Calculated properties

We ran r2SCAN+rVV10 on the (0001) surface of As3Te4 (R-3m) and found that its surface energy is 0.2 J/m2.